Calculated properties

Formula	Case	Theory	Remark	Result
gaseous pyrimidine	-	B2GP-PLYP-D3(BJ)//ωB97X-D3(BJ)	not checked against measurements	IP_ad (cation rearranges during geometry optimization) 9.32 eV
gaseous FeS	name: iron monosulfide	r2SCAN-D4//ωB97X-D3(BJ)	not checked against measurements; a ground state's spin is unsure	adiabatic ionization potential 8.06 eV; EA_adiab 1.73 eV; VDE (anion) 1.84 eV
gaseous Co(CO)2	name: dicarbonylcobalt	ωB97M-V//ωB97X-D3(BJ)	unsure, as CCSD(T) disagrees	adiabatic ionization potential 6.65 eV
gaseous BHPh	name: hydrido(phenyl)boron	ωB97M-V//ωB97X-D3(BJ)	not checked against measurements	adiabatic ionization potential 6.35 eV
gaseous BHI2	name: diiodoborane	r2SCAN-D4//ωB97X-D3(BJ)	not checked against measurements	IP_ad (cation rearranges during geometry optimization) 9.26 eV; EA (vertical) 0.81 eV; EA_adiab 1.16 eV; VDE (anion) 1.83 eV
gaseous C6F5	name: pentafluorophenyl radical	r2SCAN-D4//ωB97X-D3(BJ)	a ground state's spin is unsure	adiabatic ionization potential 9.36 eV
gaseous Co(CNMe)	name: (methyl isocyanide)cobalt	ωB97M-V//ωB97X-D3(BJ)	not checked against measurements; spin-contaminated	adiabatic ionization potential 5.48 eV
gaseous AlMe2(NH2)	name: amidodimethylaluminium	ωB97M-V//ωB97X-D3(BJ)	not checked against measurements	adiabatic ionization potential 8.97 eV